DFT results

Compound; Space group; Theory; Energy above hull [meV/atom]; Density [g/cm³]
CuNi2F6; P42/mnm; r²SCAN+U; 20; 4.90